Calculated properties

When the 96 O atoms in amorphous InGaZnO4 of low density (5.24 g/cm³) (defect-free, quenched sample 6) is calculated with r²SCAN (remark: such values missed their lab check; a learned potential made the glass), the ¹⁷O C_Q magnitude averaged over all sites is 3.96 MHz, the mean absolute ¹⁷O quadrupolar coupling constant C_Q over the 61 sites coordinated by 3 metal atoms is 4.72 MHz and the mean absolute ¹⁷O quadrupolar coupling constant C_Q over the 35 sites coordinated by 4 metal atoms is 2.65 MHz.

We ran rev-vdW-DF2//r2SCAN+rVV10 on the reaction Ru(tmm)(CO)3 → Ru(tmm)(CO)2* + CO (Ru(tmm)(CO)3 = tricarbonyl(trimethylenemethane)ruthenium) at a full inhibitor layer of HCOOH (bound by HCOOH + OH* → CHO2* + H2O; 1.4 per nm²) on methylated a-SiO2 slab modeling SiOCH, bearing 2.8 Si-CH3 groups and 1.4 OH groups per nm² (A = 1.45 nm² per cell) (remark: not checked against measurements; an unconfirmed saddle; one patch of a glass that a learned potential made; the slab may have a lower form) and found that its saddle-point energy relative to the isolated reactants is 1.33 eV, its activation barrier from the adsorbed state is 1.74 eV and its transition-state energy difference between the inhibited and uninhibited surfaces (inhibited − uninhibited, each at its best site) is 0.12 eV.